Simulation summary

When a Si dangling bond (backed by two Si and one Ge, a centre of the Pb family) near the interface of SiO2 on Si0.5Ge0.5(001) coherently strained to Si (0.9 Å into the Si0.5Ge0.5 from interface 1, total charge 0, reaction: Si-F + H2O → Si-OH + HF) is calculated with r2SCAN + harmonic transition-state theory (remark: one path at one site in one model; the reactants have a lower arrangement; only H's modes are counted, with one too many at the saddle; no tunnelling; not checked against measurements), the kinetic isotope effect on the forward rate, hydrogen over deuterium (at 125 °C) is 2.3 and the kinetic isotope effect on the forward rate, hydrogen over deuterium (at 400 °C) is 1.6.
When the reaction Al(CH3)2* → AlCH3* + CH3* (decomposition of an adsorbed fragment; the group's CH3 moves to a surface Si atom that is three or more bonds from its site, and its Al atom bonds to a surface Si atom that is two bonds from its site) at the two atoms of one dimer (Si-Al(CH3)2 and Si-CH3) on otherwise adsorbate-free Si0.5Ge0.5(001) 2×1 surface, epitaxially strained to Si (−2.0%) (surface cell area 2.36 nm²) is calculated with transition-state theory on HSE06-D3(BJ)//r2SCAN+rVV10 (remark: r2SCAN+rVV10 missed its lab check on barriers; a state with two lone dangling bonds may have a lower, spin-polarized form; one random arrangement of the alloy; the surface rearranged as it relaxed), the log10 of the rate constant of crossing the barrier in s⁻¹ (from the start of the path, 400 °C) is 9.2, the log10 of the rate constant of crossing the barrier in s⁻¹ (from the start of the path, 600 °C) is 9.9, the log10 of the rate constant of crossing the barrier in s⁻¹ (from the start of the path, 800 °C) is 10.4 and the log10 of the rate constant of crossing the barrier in s⁻¹ (from the start of the path, 1000 °C) is 10.7.
When Pb_Mg in MgO (total spin moment of 1 μB in the +1 charge state and 0 μB in the 0 charge state) is calculated with HISS, the mass-weighted displacement ΔQ between the charge states (+1/0) is 1.09 amu^½ Å and the largest displacement of an atom between the charge states (+1/0) is 0.10 Å.
We ran optB88-vdW//rev-vdW-DF2 on cyclo[CH2CH2CHCHCH2CHCHCH] adsorbed on Al/Cu-terminated η2-CuAl(001) (axes b < c < a) (remark: the same calculation in rev-vdW-DF2 missed its lab check) and found that its formation energy (against CH4(g) and H2(g)) is 7.03 eV.
We ran transition-state theory with Eckart tunneling on r2SCAN-D4//ωB97X-D3(BJ) on the gas-phase conversion of Si(CH3)2(NH2)2 to Si(CH3)(NH2)3 via protonolysis by NH3 with release of CH4 (remark: the same calculation in ωB97M-V missed its lab check on rates) and found that its log10 of the rate constant in cm³ molecule⁻¹ s⁻¹ (100 °C, high-pressure limit) is -37.3, its log10 of the rate constant in cm³ molecule⁻¹ s⁻¹ (200 °C, high-pressure limit) is -32.5, its log10 of the rate constant in cm³ molecule⁻¹ s⁻¹ (300 °C, high-pressure limit) is -29.3 and its log10 of the rate constant in cm³ molecule⁻¹ s⁻¹ (400 °C, high-pressure limit) is -27.0.
We ran DD-PBE0 on HSE06 geometries on N_B in h-BN (at the measured lattice, charge +1, spin 1/2, about D3h symmetry, nucleus: B with 3 N at 1.44 to 1.45 Å, 4.41 Å from the atom with the most spin, mean of 6 alike) and found that its isotropic ¹¹B hyperfine coupling a is 0.03 MHz, its axial ¹¹B hyperfine coupling b (A∥ = a + 2b) is 0.26 MHz, its quadrupole coupling eQVzz/h of ¹¹B is 3.74 MHz and its net spin on the atom (in its Voronoi cell) is 0.000 electrons.
We ran optB86b-vdW on r2SCAN geometries on vacancy-assisted Zr migration in IrO2 (P42/mnm, No. 136) (Ir sublattice, paired with V_Ir, rich limits at the elemental references or the onset of spontaneous vacancy formation, other compounds not considered) (remark: the same calculation in r2SCAN missed its lab check; a structure wasn't relaxed in its final electronic state; diffusion in real samples may be far faster) and found that its activation energy of diffusion with equilibrium vacancies (Ir-rich) is 7.57 eV and its activation energy of diffusion with equilibrium vacancies (O-rich) is 4.73 eV.
We ran r2SCAN ΔSCF on r2SCAN+rVV10 geometries on a surface N atom (bonded to 3 Ga, and to Si of the adsorbate; 0.1 Å above the adsorbate-free surface's top heavy atom) beside reacted SiH2I2 (split into H2ISi (on Ga and N) and I (on Ga)) on GaN(10-10) (clean surface) (at a coverage of 1.01/nm²) (remark: its lab check passed, but had no case like this; other products may be lower) and found that its core-level N 1s binding energy (from the vacuum level of the adsorbate-free surface, calibrated to one measured line) is 402.61 eV, its core-level N 1s binding-energy shift (relative to the substrate's own line) is 0.82 eV, its initial-state part of the N 1s shift (relative to the substrate's own line) is 0.58 eV and its final-state (screening) part of the N 1s shift (relative to the substrate's own line) is 0.24 eV.
When an O atom (bonded to 4 Zn; 3.84 Å from the defect) at interstitial H (charge +1; as a hydroxyl; nearest metals Zn at 2.4 Å, Zn at 2.4 Å, Zn at 2.5 Å, Zn at 2.5 Å and Zn at 2.7 Å) in amorphous oxide of Ga and Zn in the atomic ratio 1:5 is calculated with HSE06 on r2SCAN geometries (remark: such values missed their lab check; a learned potential made the glass), the quadrupole coupling C_Q of ¹⁷O is 1.42 MHz.
We ran ωB97M-V//r2SCAN+rVV10 with a CCSD(T) cluster correction on the etch step (*O)3SiF + HF(g) + NH3(g) → (*O)2SiF2 + *OH + NH3(g) (HF breaking the Si-O back bond, with NH3 as the proton's relay) on amorphous SiO2 with an OH coverage of 4.1 nm⁻² (one Si at the site coordinated before the step to F at 1.59 Å and O at 1.60, 1.63 and 1.63 Å, 1.45 nm² simulation cell) (remark: r2SCAN+rVV10 missed its lab check on barriers; a better way to the gas may need less; one patch of a glass that a learned potential made; one site of one small amorphous model; the reference surface relaxed to a lower form; the surface is metastable, as it has a lower form) and found that its overall barrier (largest rise from any state to a later one, desorption included) is 0.68 eV.
When H_i in a-In-Si-Zn-O (In:Si:Zn = 3:1:2) (site-averaged) is calculated with HSE06 (relaxed in HSE06) + transition-state theory with r2SCAN prefactors (remark: a learned potential made the glass; not checked against measurements), the log10 of the lowest-barrier hop's rate per second (charge +1, the proton moves to another O, at 100 °C) is 5.0, the log10 of the lowest-barrier hop's rate per second (charge +1, the proton moves to another O, at 250 °C) is 7.3 and the log10 of the lowest-barrier hop's rate per second (charge +1, the proton moves to another O, at 400 °C) is 8.7.
We ran transition-state theory with Eckart tunneling on PBE0-D3(BJ)//ωB97X-D3(BJ) on the gas-phase protolysis ZrF4 + HBr → ZrBrF3 + HF (remark: the same calculation in ωB97M-V missed its lab check on rates) and found that its log10 of the rate constant in cm³ molecule⁻¹ s⁻¹ (100 °C, high-pressure limit) is -14.6, its log10 of the rate constant in cm³ molecule⁻¹ s⁻¹ (200 °C, high-pressure limit) is -14.2, its log10 of the rate constant in cm³ molecule⁻¹ s⁻¹ (300 °C, high-pressure limit) is -13.9 and its log10 of the rate constant in cm³ molecule⁻¹ s⁻¹ (400 °C, high-pressure limit) is -13.7.
We ran DD-PBE0 on HSE06 geometries on Bi_Zn in ZnO (charge +2, spin 1/2, about C3v symmetry, nucleus: Bi with 4 O at 2.10 to 2.11 Å, part of the defect, 2.1 Å from the atom with the most spin) (remark: the isotropic part lacks core polarization) and found that its isotropic ²⁰⁹Bi hyperfine coupling a is 19177 MHz and its axial ²⁰⁹Bi hyperfine coupling b (A∥ = a + 2b) is 11.7 MHz.
When an O atom (bonded to 3 In; 3.66 Å from the defect) at an O vacancy holding one H (charge -1; as H on metal; the missing O was bonded to 2 In and 2 Zn; nearest metals Zn at 1.9 Å, In at 2.2 Å, In at 2.3 Å, Zn at 2.3 Å and Zn at 3.0 Å) in amorphous indium gallium zinc oxide with an atomic ratio of In:Ga:Zn = 3:1:1 is calculated with HSE06 on r2SCAN geometries (remark: such values missed their lab check; a learned potential made the glass; it may ionize in a larger cell; metals trap two of the electrons, and in HSE06 such forms are almost never as stable as charge +1), the quadrupole coupling C_Q of ¹⁷O is 5.91 MHz.
We ran HSE on W_Ti in rutile (TiO2) (total spin moment of 0 μB in the +2 charge state and 1 μB in the +1 charge state) (remark: depends on the cell's size; the host also self-traps holes; such values missed their lab check) and found that its emission width at 0 K (hole capture at charge +1) is 0.48 eV.
When Re_Ni in NiSi2 (Fm-3m, No. 225) is calculated with r²SCAN (remark: not checked against measurements), the solution energy (against bulk Re and bulk Ni) is 0.45 eV.
When gas-phase HBr activation by Pt(CH3)2(CO)2 through oxidative addition to yield PtH(CH3)2Br(CO)2 is calculated with ωB97X-D3(BJ) (remark: the path may end in a higher isomer of the product), the Hirshfeld charge on the Pt in the product is 0.41 e.
We ran RPBE on r2SCAN geometries on Ni_i in NbC (Fm-3m, No. 225) (remark: not checked against measurements; the ideal crystal is unstable in this method) and found that its solution energy (against bulk Ni) is 3.84 eV.
When the Hf_Al–V_O center in alpha-Al2O3 (R-3c, No. 167) (net charge -1, spin quantum number 1, approx. C1 local symmetry) is calculated with PBEsol on HSE06 geometries (remark: the ground state is unsure), the net spin on all the Al atoms is 0.55 electrons, the net spin on all the Hf atoms is 0.91 electrons and the net spin on all the O atoms is 0.54 electrons.
When gaseous P(CF3)3 (name: tris(trifluoromethyl)phosphine) is calculated with binary-encounter-Bethe (BEB) theory on Hartree-Fock orbitals with an ωB97M-V threshold (remark: this method missed its lab check), the peak total electron-impact ionization cross section is 14.3 Å².
We ran GGA-PBEsol on anatase TiO2 with 1 Zn for Ti and 1 W for Ti in 16 formula units (lowest arrangement found, stress-free, space group Pmm2, the ideal anatase cell's axes a ≤ b) (remark: not checked against measurements; includes local shifts around the defects) and found that its mean polar displacement of Ti along a is 0.000 Å, its mean polar displacement of Ti along b is 0.000 Å, its mean polar displacement of Ti along c is 0.007 Å and its ionic polarization from formal charges is 1.8 μC/cm².
We ran r²SCAN on the Nb_Zr–Si_Zr center in monoclinic ZrO2 (charge state +1) and found that its Bader charge of Zr (one atom 4.0 Å from the defect's centre) is 2.67 e, its Bader charge of Zr (one atom 4.5 Å from the defect's centre) is 2.66 e and its Bader charge of Zr (one atom 4.7 Å from the defect's centre) is 2.67 e.
When an ordered monolayer of the aminosilane C16H21NSi (O-H* + R-SiMe2(NMe2) → O-SiMe2R* + HNMe2, R = biphenyl-4-yl) on 4H-SiC(0001), with one OH on each top Si atom is calculated with optB88-vdW on rev-vdW-DF2 geometries (remark: not checked against measurements; on the hexagonally stacked one of this polytype's two terraces; a small difference, which magnifies errors), the reaction energy per added molecule (on going from 2.44 to 3.05 per nm², negative if favourable) is -0.5 eV.
We ran ωB97X-D3(BJ) on the transition state for conversion of Pt(CH3)Cl(CO)2 and HCl into PtCl2(CO)2 and CH4 by homogeneous vapor-phase protonolysis (on the singlet potential energy surface) and found that its Pt-C distance (breaking bond) is 2.26 Å, its Pt-C Mayer bond order (breaking bond) is 0.49, its H-Cl distance (breaking bond) is 1.78 Å, its H-Cl Mayer bond order (breaking bond) is 0.39, its Pt-Cl distance (forming bond) is 2.93 Å and its Pt-Cl Mayer bond order (forming bond) is 0.19.
When the homogeneous gas reaction WOF4 + H2S → W(OH)(SH)F4 (addition route) is calculated with CCSD(T)//ωB97X-D3(BJ) (remark: not checked against measurements; its basis overbinds saddles with such heavy atoms, so the barrier is probably too low), the activation enthalpy at 298 K (from separated reactants, singlet path) is 117.0 kJ/mol.
When interstitial H in monoclinic HfO2 (P21/c) (charge +1) is calculated with r2SCAN + T-matrix (remark: not checked against measurements; the defect's scattering is probably a little low; a charged defect's resonance can depend on the cell's size; the host's anharmonic force constants fit less well than usual), the lowest resonant phonon-scattering frequency (sharp or broad, from the scattering phase shifts) is 8.1 THz.
We ran G0W0@ωB97X-D3(BJ)//ωB97X-D3(BJ) on gaseous TiCl3(OAc) (name: (acetato)trichlorotitanium) (remark: not checked against measurements) and found that its binding energy of occupied level 19 (counted from the highest, with levels of like energy grouped) is 31.3 eV and its binding energy of occupied level 20 (counted from the highest, with levels of like energy grouped) is 34.6 eV.
We ran r2SCAN+rVV10 on La substituting for Hf at the 180° domain wall on (010) in ferroelectric orthorhombic (Pca2_1) HfO2 (tetragonal pattern retained, polar layers in registry, -2% biaxial strain perpendicular to the polar axis, charge state -1, defect at fractional (0, 0, 0) of the non-polar parent, 52 Å² of wall area per defect, wall motion with oxygen remaining inside its cation tetrahedron) (remark: not checked against measurements; the wall slides freely from some places; uncorrected for its images' field, which can attract the wall) and found that its barrier for the wall to step through the defect (easier direction) is 0.032 eV, its barrier for the wall to step through the defect (harder direction) is 0.748 eV, its highest overall climb for the wall to pass the defect (easier direction) is 0.557 eV and its highest overall climb for the wall to pass the defect (harder direction) is 0.918 eV.
When an In atom (with a share of the trapped electrons; neighbours O at 2.08, 2.15, 2.32, 2.33 and 2.47 Å; nearest metal In at 3.04 Å; 1.84 Å from the defect) at an O vacancy with one H 2.3 Å away (charge -1; as H on metal; the missing O was bonded to 2 In and 1 Zn; the metals nearest to the vacant site are In at 1.6 Å, In at 1.8 Å, Zn at 2.3 Å, Zn at 2.8 Å and Zn at 3.3 Å) in amorphous indium gallium zinc oxide with an atomic ratio of In:Ga:Zn = 2:1:2 is calculated with r²SCAN (remark: a learned potential made the glass; metals trap two of the electrons, and in HSE06 such forms are almost never as stable as charge +1), the gain of s electrons in the atom's sphere (relative to the same atom without the defect) is 0.08.
When Bi on Al's site in YAl3N4 (Cm) (an ordered alloy, on the 2a site with 4 N neighbours at a mean 1.96 Å, with the pure elements as reservoirs) is calculated with r2SCAN with HSE06 band edges (remark: not checked against measurements), the formation energy with Fermi level in mid gap is 5.04 eV and the most stable charge with Fermi level in mid gap is 0.00 e.
We ran HSE on a Si dangling bond (backed by three Si, a centre of the Pb family) with added NH2 near the interface of Si4O5N2/Si(001) interface (z = 0.9 Å into Si, with z = 0 at interface 1) (remark: one site in one model; shallow levels aren't counted; a lower structure may be missing) and found that its stable charge across the gap of Si is 0.00 e.
When the reaction TiI4* → TiI3* + I* on Al-terminated γ-TiAl(110) precovered with 8.8 H per nm² (1.37 nm² cell) is calculated with rev-vdW-DF2 (remark: this method missed its lab check on clean surfaces' barriers; DFT didn't follow the whole path), the activation barrier from the adsorbed reactant is 0.21 eV and the energy of the transition state relative to the gas-phase reactant is -2.41 eV.